Within r2SCAN, cubic V3Os intermetallic [Fm-3m, cubic] is found to have a theoretical bandgap energy of 0.0 eV. In experiments on V3Os (Cr3Si type, Pm-3n), the band gap is 0 eV (a metal, no gap).